## monoclinic hafnium oxide in P2_1/c, #14, complex formed by Lu substituting for Hf and Ti substituting for Hf (Lu(Hf)–Ti(Hf)), charge 0, spin 1/2, about C1 symmetry, nucleus: Hf with 7 O at 2.04 to 2.23 Å, 2.23 Å from the atom with the most spin
DD-PBE0 on HSE06 geometries results
net spin on the atom (in its Voronoi cell): -0.010 electrons

## diamond-cubic germanium in Fd-3m, #227, Hg at a substitutional site (Hg(Ge)), at the measured lattice, charge 0, spin 1, about C3v symmetry, nucleus: Ge with 4 Ge at 2.44 to 2.46 Å, 4.01 Å from the atom with the most spin, mean of 6 alike
PBEsol on HSE06 geometries results
remark: the ground state is unsure; probably depends on the cell's size; sensitive to the k-mesh
net spin on the atom (in its Voronoi cell): 0.033 electrons

## 4H-silicon carbide, complex formed by Al substituting for Si and Al substituting for Si (Al(Si)–Al(Si)), 4H polytype, charge 0, spin 1, on the quasi-cubic site of Si and the quasi-cubic site of Si, about Cs symmetry, nucleus: Si with 4 C at 1.86 to 1.90 Å, 3.75 Å from the atom with the most spin
DFT-HSE06 results
remark: the ground state is unsure; probably depends on the cell's size
net spin on the atom (in its Voronoi cell): 0.004 electrons
net s spin on the atom (in its PAW sphere): -0.002 electrons
net p spin on the atom (in its PAW sphere): 0.001 electrons
net d spin on the atom (in its PAW sphere): 0.008 electrons

## zinc-blende Si0.5Ge0.5, Mn substituting for Si (Mn(Si)), an ordered alloy, charge -1, spin 2, about Cs symmetry, nucleus: Ge with 3 Si at 2.37 to 2.38 Å and 1 Mn at 2.46 Å, 2.46 Å from the atom with the most spin
DFT-HSE06 results
remark: may be spin-contaminated
net spin on the atom (in its Voronoi cell): 0.003 electrons
net s spin on the atom (in its PAW sphere): -0.007 electrons
net p spin on the atom (in its PAW sphere): -0.025 electrons
net d spin on the atom (in its PAW sphere): 0.007 electrons

## hexagonal lanthanum oxide, complex formed by N substituting for O and Si substituting for La (N(O)–Si(La)), charge +1, spin 1/2, on the O site with 6 La at a mean 2.73 Å, about Cs symmetry, nucleus: La with 6 O at 2.39 to 2.73 Å and 1 N at 2.41 Å, 2.41 Å from the atom with the most spin
DFT-HSE06 results
remark: this charge is never the stable one
net spin on the atom (in its Voronoi cell): 0.059 electrons
net s spin on the atom (in its PAW sphere): 0.007 electrons
net p spin on the atom (in its PAW sphere): 0.025 electrons
net d spin on the atom (in its PAW sphere): 0.020 electrons
net f spin on the atom (in its PAW sphere): 0.011 electrons

## HfZrO4 in Pc, N on O's site next to N on O's site, polar orthorhombic phase, Hf and Zr in alternate (001) planes, charge +1, spin 1/2, on the O site with 1 Hf and 2 Zr at a mean 2.11 Å and the O site with 1 Hf and 2 Zr at a mean 2.11 Å, about C1 symmetry, nucleus: Hf with 6 O at 2.04 to 2.25 Å and 1 N at 2.34 Å, 3.18 Å from the atom with the most spin
DD-PBE0 on HSE06 geometries results
net spin on the atom (in its Voronoi cell): 0.036 electrons

## diamond cubic Si in Fd-3m, Ga on Si's site next to interstitial Co, charge 0, spin 1, about C3v symmetry, nucleus: Si with 4 Si at 2.35 to 2.36 Å, 4.55 Å from the atom with the most spin, mean of 3 alike
PBEsol on HSE06 geometries results
net spin on the atom (in its Voronoi cell): 0.008 electrons

## β-silicon nitride, Ir substituting for Si (Ir(Si)), charge -1, spin 1, about Cs symmetry, nucleus: Ir with 5 N at 1.94 to 2.51 Å, part of the defect and with the most spin
PBEsol on HSE06 geometries results
remark: the ground state is unsure
net spin on the atom (in its Voronoi cell): 1.073 electrons

## zircon-type hafnium silicate, complex formed by antisite Si on the Hf sublattice and antisite Si on the Hf sublattice (Si(Hf)–Si(Hf)), charge +3, spin 3/2, about C1 symmetry, nucleus: Si with 4 O at 1.60 to 1.71 Å, part of the defect, 7.06 Å from the atom with the most spin
r2SCAN on HSE06 geometries results
net spin on the atom (in its Voronoi cell): 0.000 electrons

## cubic yttrium oxide in Ia-3, #206, complex formed by Ca substituting for Y and the O vacancy (Ca(Y)–V(O)), charge 0, spin 1/2, on the Y site with 6 O at a mean 2.28 Å, about C1 symmetry, nucleus: Y with 5 O at 2.22 to 2.30 Å, with the most spin
r2SCAN on HSE06 geometries results
net spin on the atom (in its Voronoi cell): 0.227 electrons

## rutile GeO2 in P42/mnm, F on O's site next to a vacancy of O, charge 0, spin 1/2, about C2v symmetry, nucleus: F with 1 Ge at 1.82 Å, part of the defect, 2.18 Å from the atom with the most spin
PBEsol on HSE06 geometries results
net spin on the atom (in its Voronoi cell): 0.035 electrons

## zinc-blende indium phosphide in F-43m, #216, complex formed by Sn substituting for In and the P vacancy (Sn(In)–V(P)), charge +1, spin 1/2, about Cs symmetry, nucleus: P with 3 In at 2.56 to 2.57 Å and 1 Sn at 2.61 Å, 4.91 Å from the atom with the most spin, mean of 2 alike
DFT-HSE06 results
remark: this charge is never the stable one
net spin on the atom (in its Voronoi cell): 0.051 electrons
net s spin on the atom (in its PAW sphere): 0.006 electrons
net p spin on the atom (in its PAW sphere): 0.024 electrons